First-principles data

r2SCAN+D3(BJ)-ATM predicts that Sr2ZnO2I2 in C2/m (remark: without LO-TO splitting) has a highest phonon wavenumber at q = 0 (without LO–TO splitting) of 660 cm-1.